Ti-Nb-Mo compound TiNbMo2 [P2/m]
functional: GGA-PBEsol
remark: without LO-TO splitting
highest-frequency Γ mode without LO–TO splitting: 276 cm-1

Ti-W-Ta-Al compound TiWTaAl [F-43m]
functional: r²SCAN
remark: without LO-TO splitting
highest-frequency Γ mode without LO–TO splitting: 325 cm-1

Nb-V compound NbV [Pm-3m]
functional: LDA
remark: without LO-TO splitting
highest-frequency Γ mode without LO–TO splitting: 247 cm-1

TiSiC2 [R3m]
functional: PET-OMat-S (machine-learned potential)
remark: without LO-TO splitting
highest-frequency Γ mode without LO–TO splitting: 734 cm-1